First-principles data

Task: estimate the Boltzmann equation in PET-OMat, on a structure that the potential relaxed and DFT didn't result for Mn2Co3Al (Cmmm) (temperature: 600) (remark: without scattering by electrons or spins; metallic, and in good metals electrons carry most of the heat; the lattice part leaves out scattering by electrons, so may be too high).
Answer: MLIP-based phonon thermal conductivity in the b direction at 600 K from Boltzmann transport theory 8.14 W m-1 K-1 and lattice thermal conductivity κL in the c direction at 600 K from the phonon BTE with a machine learning interatomic potential 12.60 W m-1 K-1